{"compound": "AgCu3Pt2", "space_group": "P3m1", "method": "PET-OMat-S (machine-learned potential)", "formation energy per atom [eV atom⁻¹]": -0.07}
{"compound": "isoferroplatinum (FePt3)", "system": "(001)-plane biaxial strain: +1.6%", "method": "PBEsol+DMFT", "remark": "not the ground state", "maximum dynamically screened moment of a d shell in the paramagnetic state [μ_B]": 2.930, "maximum equal-time d-shell moment [μ_B]": 3.064}